Calculated properties

MnHfTiO6 [P42nm] by r²SCAN+U → maximum local spin magnetic moment μ_spin within a sphere 2.62 Bohr magnetons, min E(other magnetic orders) − min E(altermagnetic orders) -4.6 meV per magnetic atom